DFT results

According to DFT-PBE, In2Ga2AsP3 (R3m, No. 160) has a formation enthalpy of -0.3 eV per atom.
At the optB88-vdW level, Pt3Se4Te2 (P3m1, No. 156) shows a formation enthalpy of -0.3 eV per atom.
At the DFT (LDA) level, ZrMo2SnS8 (P2) (remark: doubtful: it includes the strain energy of another functional's geometry) shows a formation enthalpy of -0.8 eV per atom.
According to PW91, LaAlPAs (Pmm2, No. 25) (remark: doubtful: it includes the strain energy of another functional's geometry) has a formation enthalpy of -0.7 eV per atom.
At the SevenNet-0 (machine-learned potential) level, Sc2InAl3Mg3O12 (Cm, No. 8) shows a formation enthalpy of -2.9 eV per atom.
According to DFT-PBE, AgAu2 (Cmcm, No. 63) has a formation enthalpy of -0.1 eV per atom.
At the DFT-PBE level, BaCuNiP2 (I-4m2, No. 119) shows a formation enthalpy of -0.6 eV per atom.
According to DFT (r2SCAN), Zr3Si3N8 (Imm2) (remark: doubtful: it includes the strain energy of another functional's geometry) has a formation enthalpy of -1.2 eV per atom.
At the SevenNet-0 (machine-learned potential) level, ordered In0.75Ga0.25H3 (R-3m, No. 166) shows a formation enthalpy of 0.2 eV per atom.
According to DFT-PBEsol, monoclinic barium bismuthate (C2/m, No. 12) has a formation enthalpy of -1.9 eV per atom.
According to DFT-PBE, SnWO5 (I4mm) (remark: doubtful: it includes the strain energy of another functional's geometry) has a formation enthalpy of -1.7 eV per atom.
According to DFT-PBEsol, thortveitite-type yttrium disilicate has a formation enthalpy of -3.3 eV per atom.
At the MACE-MPA-0 (machine-learned potential) level, Ga5AlN2P4 (Cm) shows a formation enthalpy of -0.3 eV per atom.